DFT results

When the first transition state in the aqueous cleavage of the Ga-O bond of Ga(OH)2(H2O)-OSn(OH)3 (a cluster model of an oxide of In, Ga, Zn or Sn, such as IGZO or ITO) by oxalic acid (3 further explicit waters, etchant at 1 mol/L, a path on which the metal first binds the new group; at this point: Ga-O forms) is calculated with B3LYP-D4/C-PCM, the Ga-O distance (bond to the leaving group) is 1.887 Å, the magnitude of the imaginary frequency is 46 cm-1, the Ga-O distance (forming bond) is 3.048 Å and the angle between the forming bond and the bond to the leaving group is 76 degrees. We ran B3LYP-D4/C-PCM on the second transition state in the aqueous cleavage of the Ga-O bond of Ga(OH)2(H2O)-OZn(OH)(H2O)2 (a cluster model of an oxide of In, Ga, Zn or Sn, such as IGZO or ITO) by H3PO4 (3 further explicit waters, etchant at 1 mol/L, a path on which the metal first binds the new group; at this point: Ga-O breaks) and found that its Ga-O distance (bond to the leaving group) is 3.090 Å and its magnitude of the imaginary frequency is 107 cm-1. When gaseous Ga(OSiH3)⁻ (doublet, anion of: (siloxo)gallium) is calculated with ωB97X-D3(BJ) (remark: more diffuse functions might bind the anion more; the ion is at best metastable), the Ga-O distance is 1.928 Å. We ran B3LYP-D4/C-PCM on the second transition state in the aqueous cleavage of the Ga-O bond of Ga(OH)2(H2O)-OSn(OH)3 (a cluster model of an oxide of In, Ga, Zn or Sn, such as IGZO or ITO) by HF with H3O⁺ (3 further explicit waters, etchant at 1 mol/L, its parts already together, a path on which the metal first binds the new group; at this point: Ga-O breaks) and found that its Ga-O distance (bond to the leaving group) is 2.639 Å and its magnitude of the imaginary frequency is 64 cm-1. We ran B3LYP-D4/C-PCM on the first transition state in the aqueous cleavage of the Ga-O bond of Ga(OH)2(H2O)-OGa(OH)2(H2O) (a cluster model of Ga2O3) by NH2OH (by its O) (3 further explicit waters, etchant at 1 mol/L, a path on which the metal first binds the new group; at this point: Ga-O forms and H transfer) and found that its Ga-O distance (bond to the leaving group) is 1.846 Å, its magnitude of the imaginary frequency is 487 cm-1, its Ga-O distance (forming bond) is 2.315 Å and its angle between the forming bond and the bond to the leaving group is 89 degrees. We ran B3LYP-D4/C-PCM on the third transition state in the aqueous cleavage of the Ga-O bond of Ga(OH)2(H2O)-OGa(OH)2(H2O) (a cluster model of Ga2O3) by two HF (3 further explicit waters, etchant at 1 mol/L, its parts already together, a path on which the metal first binds the new group; at this point: Ga-O breaks) and found that its Ga-O distance (bond to the leaving group) is 2.767 Å and its magnitude of the imaginary frequency is 103 cm-1. When TS1 for Ga-O cleavage of Ga(OH)2(H2O)-OGa(OH)2(H2O) (Ga2O3 cluster model) by HF + H3O⁺ in aqueous solution (3 further explicit waters, etchant at 1 mol/L, its parts already together, a path on which the metal first binds the new group; at this point: Ga-F forms) is calculated with B3LYP-D4/C-PCM, the Ga-O distance (bond to the leaving group) is 1.900 Å, the magnitude of the imaginary frequency is 68 cm-1, the Ga-F distance (forming bond) is 2.839 Å and the angle between the forming bond and the bond to the leaving group is 67 degrees. When the third intermediate in the aqueous cleavage of the Ga-O bond of Ga(OH)2(H2O)-OSi(OH)3 (a cluster model of a silicate of Ga) by HF2⁻ (3 further explicit waters, etchant at 1 mol/L, a path on which the metal first binds the new group; at this point: with the bond whole and a new group other than water on the metal) is calculated with B3LYP-D4/C-PCM, the Ga-O distance (bond to the leaving group) is 2.175 Å. We ran B3LYP-D4/C-PCM on the second activated complex formed as HF acts with H3O⁺ to break the Ga–O bond of Ga(OH)F(H2O)-OGa(OH)2(H2O) (a cluster mimicking Ga2O3) in aqueous solution (3 further explicit waters, etchant at 1 mol/L, its parts already together, a path on which the metal first binds the new group; at this point: Ga-O breaks and H transfer) and found that its Ga-O distance (bond to the leaving group) is 2.451 Å and its magnitude of the imaginary frequency is 240 cm-1. We ran B3LYP-D4/C-PCM on the first transition state in the aqueous cleavage of the Ga-O bond of Ga(OH)2(H2O)-OZn(OH)(H2O)2 (a cluster model of an oxide of In, Ga, Zn or Sn, such as IGZO or ITO) by HF2⁻ (3 further explicit waters, etchant at 1 mol/L, a path on which the metal first binds the new group; at this point: Ga-F forms) and found that its Ga-O distance (bond to the leaving group) is 1.904 Å, its magnitude of the imaginary frequency is 91 cm-1, its Ga-F distance (forming bond) is 2.592 Å and its angle between the forming bond and the bond to the leaving group is 80 degrees. When gaseous Ga(O)H⁺ (doublet, cation of: hydridooxogallium) is calculated with ωB97X-D3(BJ), the Ga-O distance is 1.754 Å, the Ga-H distance is 1.512 Å and the H-Ga-O angle is 180 degrees. We ran B3LYP-D4/C-PCM on the first transition state in the aqueous cleavage of the Ga-O bond of Ga(OH)2(H2O)-OSn(OH)3 (a cluster model of an oxide of In, Ga, Zn or Sn, such as IGZO or ITO) by H3PO4 (3 further explicit waters, etchant at 1 mol/L, a path on which the metal first binds the new group; at this point: Ga-O forms and H transfer) and found that its Ga-O distance (bond to the leaving group) is 1.900 Å, its magnitude of the imaginary frequency is 82 cm-1, its Ga-O distance (forming bond) is 2.669 Å and its angle between the forming bond and the bond to the leaving group is 71 degrees.